Simulation summary

Compound  Case  Theory  Remark  Shortest bond length O-Zn [Å]  Longest bond length O-Zn [Å]  Bond length O-In (to the adsorbate) [Å]
hydroxylated wurtzite ZnO(0001) surface with 5.6 OH per nm² in bridge sites  surface O atom (bonded to 2 Zn, and to In of the adsorbate; 0.1 Å above the adsorbate-free surface's top heavy atom) beside the adsorbed product of the step O-InMe(dmp)* + H2O → O-In(OH)(dmp)* + CH4 (earlier: InMe2(dmp) binds at O-H and loses Me as CH4; dmp = 3-dimethylaminopropyl), adsorbed at a surface density of 0.92 × 10¹⁴ per cm²  r²SCAN+rVV10  the slab has an unscreened polarization field; the product may have lower forms  1.99  2.05  2.05